First-principles data

Ba2Mg2Se3S [Pmm2] / DFT-PBEsol / mean clamped-ion dielectric constant: 5.723 / n_avg (long-wavelength limit, mean over directions): 2.392
BaSrPb4Te6 [C2/m], -3.6% uniaxial strain along [010], other dimensions held / DFT-PBEsol (remark: doubtful) / mean clamped-ion dielectric constant: 16.25 / n_avg (long-wavelength limit, mean over directions): 4.032
Mg2TeO5 [Cmcm] / DFT-PBEsol / mean clamped-ion dielectric constant: 3.445 / n_avg (long-wavelength limit, mean over directions): 1.856
RbAgS [P63/mmc] / GAM (remark: doubtful) / mean clamped-ion dielectric constant: 6.066 / n_avg (long-wavelength limit, mean over directions): 2.463
BaSrMgP2 [Cm] / r2SCAN+D4 / mean clamped-ion dielectric constant: 7.216 / n_avg (long-wavelength limit, mean over directions): 2.686
Ag2PAsO6 [P-1] / DFT-PBEsol (remark: doubtful) / mean clamped-ion dielectric constant: 4.635 / n_avg (long-wavelength limit, mean over directions): 2.153
LuYTl2Te3S [Pm] / DFT-PBEsol (remark: doubtful) / mean clamped-ion dielectric constant: 10.23 / n_avg (long-wavelength limit, mean over directions): 3.199
Sr2BiNbO6 [R-3] / DFT-PBEsol / mean clamped-ion dielectric constant: 5.950 / n_avg (long-wavelength limit, mean over directions): 2.439 / linear birefringence (e-ray index minus o-ray index): -0.028 / min. optical phonon freq. at Γ (imag. as negative): 13.85 cm^-1
ScAl3N4 [R3m], +1.5% biaxial strain in the (0001) plane / AM05 / mean clamped-ion dielectric constant: 5.413 / n_avg (long-wavelength limit, mean over directions): 2.327 / linear birefringence (e-ray index minus o-ray index): -0.060
orthorhombic barium silicide, -3% uniaxial strain along [010] / DFT-PBEsol (remark: doubtful) / mean clamped-ion dielectric constant: 14.25 / n_avg (long-wavelength limit, mean over directions): 3.775
Zn3STe2 [Cc] / DFT-PBEsol (remark: doubtful) / mean clamped-ion dielectric constant: 8.272 / n_avg (long-wavelength limit, mean over directions): 2.876
Mg3Hg2Se5 [I-4m2] / DFT-PBEsol (remark: doubtful) / mean clamped-ion dielectric constant: 7.575 / n_avg (long-wavelength limit, mean over directions): 2.752